DFT results

rhombohedral As$_{4}$Te$_{3}$ [No. 166]
functional: PET-OMAD-S (machine-learned potential)
atomic volume: 24.9 A^3/atom